Simulation summary

Compound  Space group  Method  Cell volume per atom [Å³ per atom]
intermetallic W3Ni  Pm-3m  EAM (force field)  15.9